Pb4SF6 (No. 166)
functional: r2SCAN+rVV10
binding energy of a hydrogen-like acceptor: 55.7 meV
orbital radius of a hydrogen-like acceptor: 4.0 Å
binding energy of a hydrogen-like donor: 12.8 meV
orbital radius of a hydrogen-like donor: 14.4 Å
static permittivity that screens a point charge: 36.3